## Co₂FeSi in Fm3̄m, cubic
SevenNet-0 (machine-learned potential) results
remark: without LO-TO splitting
highest-frequency Γ mode without LO–TO splitting: 323 cm^-1

## LiBrF₄ in I4̄, tetragonal
r²SCAN results
minimum optical phonon frequency ω_min at the Γ point (imaginary modes negative): 122.7 cm^-1
average electronic part of the relative permittivity: 2.287
zero-frequency electronic refractive index (directional average): 1.512
ne − no: -0.270

## WMoSn in I4/mmm, -0.5% biaxial strain in the (001) plane
HSE12s results
calculated band gap: 0.00 eV

## TiCu₂Si in P4/mmm, tetragonal
HSEsol results
DOS within ~0.2 eV of EF: 0.328 states/eV per atom
Fermi-surface average of vF: 5.445 10⁵ m/s

## BiSbOS₂ in P4/nmm, tetragonal, +3% isotropic strain within the (001) plane
r2SCAN+D3(BJ) results
remark: without LO-TO splitting
highest-frequency Γ mode without LO–TO splitting: 478 cm^-1

## Sr₄Bi₂O in I4mm, tetragonal
TM results
calculated Eg^dir: 1.023 eV

## TiAuB in Cmcm, orthorhombic
LDA (VWN) results
DOS within ~0.2 eV of EF: 0.371 states/eV per atom

## Ga₄Al₃N₅P₂ in Cm, monoclinic
r2SCAN+D3(BJ) results
calculated band gap: 0.00 eV

## HfTiZr2S6Se2 in Cm
optPBE-vdW results
average volume per atom: 23.5 Å³/atom

## InGaAsP in P4̄m2, tetragonal, [001] axis strained uniaxially by -1.5%
DFT-LDA results
calculated Eg^dir: 0.210 eV

## AlSiCN in P3m1, trigonal, -1.2% isotropic strain within the (0001) plane
r2SCAN50 results
calculated Eg^dir: 8.300 eV

## PbSiGe4 in Cc
PET-OMat-S (machine-learned potential) results
compression modulus: 52 GPa